DFT results

Calculations on Mg2PbZr in P4/mmm, No. 123 with hybrid DFT (HSE06) yield an electronic DOS in a window of about ±0.4 eV centered on the Fermi energy of 0.381 states/eV per atom.

Calculations on Ga_V in tetragonal lanthanum vanadate in I41/amd, No. 141 (1 of 6 replaced) with DFT-PBEsol yield a net magnetic moment of the simulation cell (spin only) of 2 μB and a largest single-site spin moment (m_max) of 0.338 μB.

With DFT (r2SCAN), we obtain for a neutral Pd-on-Cu antisite (site 1 of 4) in Sc3PdCu8 in P3m1 (36-atom cell, from the pure elements) a ΔE_f of -0.83 eV.

With DFT-PBEsol, we obtain for the (101) surface of RhNi2Zn3 in P4/mmm (11.0 Å film) an E_surf of 2.22 J/m^2.

With DFT (r2SCAN), we obtain for Vac_Ga× (site 2 of 5) in Ga5N3P2 in R3m, No. 160 (relative to the pure elements, supercell of 30 atoms) a ΔE_f of 5.11 eV.

With DFT (r2SCAN), we obtain for the (11-20) surface of CPbZr2 MAX phase (slab thickness = 5.1 Å) an average nearest-neighbour interatomic distance of 2.409 angstrom, a distance between the top and bottom atomic planes of the slab of 3.309 angstrom and a minimum nearest-neighbour distance of 2.162 angstrom.

Calculations on Cu2Ni2Zn4SiGe in P2/m with r2SCAN+rVV10 yield a cell volume per atom of 13.4 Å³ per atom.

Calculations on Sb_Ir (site 3 of 4) in monoclinic barium iridate in C2/m, No. 12 (1 of 6 replaced) with HISS yield a net magnetic moment of the simulation cell (spin only) of 2 μB and a largest single-site spin moment (m_max) of 0.899 μB.